Calculations on Ca2Ag3Au3Ga4 [Imm2] with HSE06 yield a calculated VBM–CBM gap of 0.00 eV.
Calculations on In3Na3S5Se [P31m] (at 2 gigapascals) with DD-r²SCANH yield a calculated VBM–CBM gap of 3.48 eV.
Calculations on CaNPt [P4_2/mmc] (+1.5% equibiaxial strain in (110)) with mTASK yield a calculated VBM–CBM gap of 0.00 eV.
Calculations on AgTiZr [I4mm] (under uniaxial strain of +2% in the [100] direction) with HSE06 yield a calculated VBM–CBM gap of 0.00 eV.
Calculations on AgCuInSe4Tl [I-4] with B3LYP yield a calculated VBM–CBM gap of 0.37 eV.
Calculations on AlF6Sr [Fm-3m] (+3.6% equibiaxial strain in (001)) with PBEsol+D3(BJ) yield a calculated VBM–CBM gap of 0.00 eV.
With PBEsol+DMFT, we obtain for Mo3O6W [R3] a calculated VBM–CBM gap of 0.00 eV.
With HISS, we obtain for CaO6PtW [P312] a calculated VBM–CBM gap of 4.36 eV.
With DD-RSH-CAM, we obtain for CdPbSe4Sn2 [C2/m] a calculated VBM–CBM gap of 0.58 eV.
Calculations on Cl6Cs2Pu [P-3m1] (+2.4% (11-20) biaxial strain, out-of-plane dimension fixed) with PBEsol yield a calculated VBM–CBM gap of 0.35 eV.
Calculations on HS2Sb [C2/m] with BEEF-vdW yield a calculated VBM–CBM gap of 1.40 eV.
With DD-r²SCANH, we obtain for GeO4Sn [I-4m2] a calculated VBM–CBM gap of 4.49 eV.
With r²SCAN+SOC, we obtain for TiV5W2 [I4/mmm] a calculated VBM–CBM gap of 0.00 eV.
With GW (G₀W₀@PBEsol), we obtain for fluorite-type PtAl2 [Fm-3m] (-3.6% uniaxial strain along [001]) a calculated VBM–CBM gap of 0.00 eV. In experiments on unstrained PtAl2 (Fm-3m), the band gap is 0 eV (a metal, no gap).
Calculations on BiF8HgSb [Cm] with r²SCAN+SOC yield a calculated VBM–CBM gap of 3.06 eV.
Calculations on F6OsRb [R-3] with GW (G₀W₀@HSE06) yield a calculated VBM–CBM gap of 6.56 eV.
Calculations on NaLaHfO4 [P4/nmm] (on the lattice of NaLaTiO4) with WC yield a calculated VBM–CBM gap of 3.14 eV.
With HSE06, we obtain for Cu4TaTi [Immm] a calculated VBM–CBM gap of 0.00 eV.
Calculations on AlMg2Ti [F222] with PBEsol+SOC yield a calculated VBM–CBM gap of 0.00 eV.
With HSE06, we obtain for K2Na2OSe [P4mm] a calculated VBM–CBM gap of 2.83 eV.
With HSE06, we obtain for GaPPd4Zn [P4/mmm] a calculated VBM–CBM gap of 0.00 eV.
With r2SCAN, we obtain for beta-MoSi2 (-1.2% equibiaxial strain in (10-10)) (remark: doubtful: the gap is so narrow that the bands may be crossed or inverted) a calculated VBM–CBM gap of 0.11 eV.
With HSEsol, we obtain for BCo [Pnma] (-1.5% equibiaxial strain in (010)) a calculated VBM–CBM gap of 0.00 eV. When unstrained BCo (Pnma) is measured, the band gap is 0 eV (a metal, no gap).
Calculations on Pd4SrZn [Cmmm] with PBEsol yield a calculated VBM–CBM gap of 0.00 eV.
With PBEsol, we obtain for AlOPZn [Pca2_1] a calculated VBM–CBM gap of 1.23 eV.
Calculations on Ni2Ga2Al [P-3m1] (-0.5% biaxial strain in the (0001) plane) with TPSS yield a calculated VBM–CBM gap of 0.00 eV.
With HSE06, we obtain for F4Fr2Zn [I4/mmm] a calculated VBM–CBM gap of 6.31 eV.
Calculations on α-MgO4S (at 5 gigapascals) with r²SCAN50 yield a calculated VBM–CBM gap of 11.95 eV.
With LDA, we obtain for Cl [P2_1/c] (at 3 gigapascals) a calculated VBM–CBM gap of 1.57 eV.
With OFR2, we obtain for CaCo2GeP [I4mm] a calculated VBM–CBM gap of 0.00 eV.
Calculations on Al2B4N5Sb [R3] (in the unit cell of Al2B4N5As) with PBEsol yield a calculated VBM–CBM gap of 2.46 eV.
With AM05+U+SOC, we obtain for CaNi3 [R-3m] a calculated VBM–CBM gap of 0.00 eV.